crystal & system & method & remark & free-surface segregation energy from a substitutional site in bulk CoSi2 (negative if bound) (solute on the CoSi2 fracture surface) [eV] \\
\hline
P substituting for Co at the coincidence interface of Si-terminated CoSi2(111) with N-terminated WC-type TaN(0001) & one impurity atom per 0.86 nm², near-coincidence match of 7:12 surface cells, in-plane rotation 10.9°, misfit accommodated by straining TaN -2.2% and -2.2% & r2SCAN meta-GGA & not checked against measurements; an idealized interface, with no sites tried inside the TaN; a lower structure may exist; the clean interface may be only metastable; the conductor would break within itself first; the fracture surfaces are metastable & -1.52 \\